First-principles data

Sn<sub>3</sub>GeSi<sub>8</sub> (Cm), -2.25% strain along the [001] axis, no transverse cell relaxation | PET-OMat-S (machine-learned potential) | energy relative to the unstrained cell 3.822 meV/atom | uniaxial stress, positive in tension -2.129 GPa
Co<sub>3</sub>Cu<sub>2</sub>AgSb<sub>6</sub> (R-3) | PET-OMat-S (machine-learned potential) | shear modulus (Hill average) 35.94 GPa | Young's modulus (Hill average) 95.40 GPa | elastic constant C11 138.6 GPa | elastic constant C12 76.34 GPa | elastic constant C13 61.57 GPa | elastic constant C33 151.5 GPa